First-principles data

Q: What does PBEsol give for a (001)-oriented surface of CePtZn (Pnma, orthorhombic) (thickness t = 7.9 Å)?
A: The work function is 3.2 eV.

Task: estimate the r2SCAN result for a chromium dopant on a germanium site in Ga2GeO5 (Pnnm, orthorhombic) (1 out of 4).
Answer: lattice constant a 8.082 Å, lattice constant b 8.333 Å, lattice constant c 5.860 Å, mean distance from the doped site to its 4 nearest neighbours 1.790 Å and change in volume per atom 0.390 %

Task: estimate the BEEF-vdW result for a sheet of PtNb2Se6 (C2/m, monoclinic) (2 layers thick).
Answer: work function 5.4 eV

Q: What does HSE06 give for a (100)-oriented surface of InTaO4 (indium orthotantalate) (Cmmm, orthorhombic) (thickness t = 6.8 Å)?
A: The surface energy is 1.7 J/m².

Q: What does r2SCAN give for the (100) surface of TaSn2 (Fddd) (4.2 Å film)?
A: The density of states within about 0.2 eV of the Fermi level is 0.865 states/eV per atom.

Task: estimate the PBEsol result for a silver dopant on a mercury site in CuHgF5 (C2/m, monoclinic) (1 out of 4).
Answer: substitution energy 0.7 eV

Q: What does r²SCAN+D4 give for the (100) surface of LaBiO2Te (I4mm) (4.0 Å film)?
A: The surface energy is 0.7 J/m².

Q: What does r²SCAN+D3(BJ) give for a nitrogen dopant on a selenium site (site 4 of 4) in Zr3S2Se4 (P3m1, trigonal) (1 out of 16)?
A: The lattice constant a is 3.728 Å, the lattice constant c is 17.99 Å, the mean distance from the doped site to its 3 nearest neighbours is 2.075 Å and the change in volume per atom is -2.285 %.

Q: What does r²SCAN+rVV10 give for CoTeBr (R3m, rhombohedral)?
A: The bulk modulus is 34 GPa.

Task: estimate the SevenNet-0 (machine-learned potential) result for Sn substituting for Ge in Pt2PdGe (Fmmm) (1 in 8).
Answer: substitution energy 0.0 eV

Q: What does r2SCAN give for Ca3Pt4Si2 (C2/m, monoclinic)?
A: The lattice constant a is 10.62 Å, the lattice constant b is 4.252 Å, the lattice constant c is 8.369 Å, the density is 8.882 g/cm³, the mean distance to the nearest neighbour is 2.565 Å and the β of the conventional cell is 108.8 °.

Q: What does MACE-MPA-0 (machine-learned potential) give for the (10-10) surface of Sc3Pd2Cu (P-3m1) (8.0 Å film)?
A: The surface energy is 1.2 J/m².

Q: What does WC give for a (110)-oriented surface of AuSn (P4/mmm, tetragonal) (thickness t = 19.5 Å) (remark: doubtful: it includes the strain energy of another functional's geometry)?
A: The surface energy is 0.5 J/m².

Task: estimate the PBE0@PBE result for the (11-20) surface of anti-CdCl2-type Cs2O (R-3m) (12.4 Å film).
Answer: electron affinity 0.9 eV
In the lab, Cs2O (R-3m) shows an electron affinity of 0.6 eV (approximate).

Task: estimate the HSE06 result for CsRbLi4As2 (Pmm2, orthorhombic).
Answer: calculated widest gap near the Fermi level 1.247 eV and calculated gap between filled and empty levels 1.247 eV

Task: estimate the M08-HX result for PbO2 (plumbic oxide) (Pnnm, orthorhombic) (remark: doubtful).
Answer: calculated widest gap near the Fermi level 2.767 eV and calculated gap between filled and empty levels 2.767 eV
In the lab, PbO2 (β, P42/mnm) shows an optical gap of 1.7 eV.